BSF (R3m) / r2SCAN+D3(BJ) (remark: doubtful: two programs disagree under rev-vdW-DF2) / Tr(κL)/3 at 300 K 23.98 W/m-K / κL perpendicular to c at 300 K 34.67 W/m-K
AgPN2 (I-42d) / PBEsol (remark: doubtful: two programs disagree under PBEsol) / Tr(κL)/3 at 300 K 12.55 W/m-K / κL perpendicular to c at 300 K 11.87 W/m-K / lattice thermal conductivity parallel to c (300 K) 13.90 W/m-K / mean phonon thermal conductivity κph at 300 K, excluding phonon-isotope scattering 12.60 W/m-K
2H-copper(I) aluminate, -2% biaxial strain in the (11-20) plane / PET-OMat-S (machine-learned potential) / Tr(κL)/3 at 300 K 50.44 W/m-K / κL perpendicular to c at 300 K 48.33 W/m-K / lattice thermal conductivity parallel to c (300 K) 54.66 W/m-K / mean phonon thermal conductivity κph at 300 K, excluding phonon-isotope scattering 51.06 W/m-K [lab value: unstrained CuAlO2 (delafossite, R-3m): thermal conductivity 3.5 W/(m K) (298 K)]
Mg5ZnO6 (P4/mmm), +3% biaxial strain in the (001) plane / PET-MAD-S 1.6 (machine-learned potential) / Tr(κL)/3 at 300 K 11.65 W/m-K / κL perpendicular to c at 300 K 12.18 W/m-K / lattice thermal conductivity parallel to c (300 K) 10.59 W/m-K / mean phonon thermal conductivity κph at 300 K, excluding phonon-isotope scattering 11.91 W/m-K